AlMo (P4/nmm, no. 129); revTPSS; DOS within ~0.2 eV of E$_F$ 0.489 states/eV per atom; avg. Fermi velocity v$_F$ 4.553 10⁵ m/s